Calculated properties

formula, space group, system, theory, remark, result, measured
RbGdO2, R-3m, "N substituting for O, 1 in 14", PBEsol, doubtful, calculated largest gap near EF 2.139 eV; calculated HOMO-LUMO gap 0.027 eV, -
Ag2GeTe3, Cc, -, HSE06, -, calculated largest gap near EF 0.357 eV; calculated HOMO-LUMO gap 0.357 eV, "Ag2GeTe3 (phase not stated): band gap = 0.25 eV (thermal gap, transport)"
LiRhSbSc, F-43m, "neutral vacancy on the antimony sublattice (V_Sb), 64-atom host supercell", N12-SX, -, calculated largest gap near EF 0.725 eV; largest single-site spin moment (m_max) 0.179 μ_B, -
SnSi3, Cm, "neutral Si-on-Sn antisite, 40-atom cell", HSE06, -, calculated largest gap near EF 0.751 eV; calculated HOMO-LUMO gap 0.751 eV, -
orthorhombic beryllium silicon nitride, -, -, MVS, -, calculated largest gap near EF 5.949 eV; calculated HOMO-LUMO gap 5.949 eV, -
I4K2Te, I4/mmm, "neutral vacancy on the potassium sublattice (V_K), 28-atom host supercell", mBJ, -, calculated largest gap near EF 1.982 eV; calculated HOMO-LUMO gap 0.000 eV, -
TlAt, Fm-3m, "neutral At vacancy, 32-atom cell", HSE06, doubtful, calculated largest gap near EF 1.931 eV, -
AlCu2InO4, Pmma, -, DSH, -, calculated largest gap near EF 3.133 eV; calculated HOMO-LUMO gap 3.133 eV, -
MoS7Se3W4, Cm, "neutral vacancy on the tungsten sublattice (V_W) (site 2 of 4), 30-atom host supercell", HSE06, "doubtful: the moment doesn't fit the electron count, so bands are partly filled on this k-mesh", calculated largest gap near EF 0.214 eV; calculated HOMO-LUMO gap 0.000 eV; total spin moment ms of the cell 0.500 μ_B; largest single-site spin moment (m_max) 0.177 μ_B, -
GeCu2O4, C2/c, "S substituting for O, 1 in 16", PBEsol0, -, calculated largest gap near EF 3.045 eV; calculated HOMO-LUMO gap 3.045 eV; total spin moment ms of the cell 0.000 μ_B; largest single-site spin moment (m_max) 0.756 μ_B, -
zinc gallate spinel, -, -, HSE06, -, calculated largest gap near EF 4.404 eV; calculated HOMO-LUMO gap 4.404 eV, -
Al3As4In4P3, Cm, "mercury incorporated on the aluminum sublattice (Hg_Al) (site 2 of 3), substituted fraction x = 1/9", HISS, -, calculated largest gap near EF 1.763 eV; calculated HOMO-LUMO gap 0.000 eV, -